First-principles data

At the LDA on r²SCAN+rVV10 geometries level, the 180° domain wall on the (11-20) plane in wurtzite Zn0.833Be0.167O (armchair-type inversion domain boundary, one disorder realization with 240 sites) (remark: not checked against measurements) shows a σDW of 244 mJ/m² and a mean energy barrier for one-step propagation of a planar domain wall of 166 mJ/m².
According to r²SCAN+rVV10, the 180° domain wall on the (11-20) plane in wurtzite Al0.583Lu0.417N (armchair-type inversion domain boundary, one disorder realization with 240 sites) (remark: not checked against measurements) has a σDW of 194 mJ/m² and a mean energy barrier for one-step propagation of a planar domain wall of 172 mJ/m².